Simulation summary

Formula; Symmetry; System; Functional; Remark; Solution energy of V relative to bulk V and bulk Ti [eV]
dititanium nitride; No. 136; vanadium-for-titanium substitution; RPBE on r2SCAN geometries; not checked against measurements; 0.62